When rhombohedral NaHgN₃O₆ (space group R3, no. 146) is calculated with DFT-PBEsol (remark: doubtful: two programs disagree under PBEsol), the theoretical energy band gap is 0.80 eV.